Simulation summary

1. h-BN in P63/mmc, O on N's site next to a vacancy of B, at the measured lattice, charge 0, spin 1, about C2v symmetry, nucleus: B with 3 N at 1.44 to 1.45 Å, 3.7 Å from the atom with the most spin, mean of 2 alike, the lower in isotropic coupling's size of 2 such: r2SCAN on HSE06 geometries ¹¹B quadrupolar coupling constant CQ 3.72 MHz, local spin population from Voronoi analysis 0.008 electrons